Simulation summary

At the DFT-PBEsol level, the (11-20) surface of CsLuS2 in R-3m (7.9 Å film) shows an electron affinity of 1.9 eV. According to DFT-PBEsol, the (110) face of WMo<sub>2</sub> in I4/mmm (4.4 Å film) has a surface energy of 3.1 J/m2.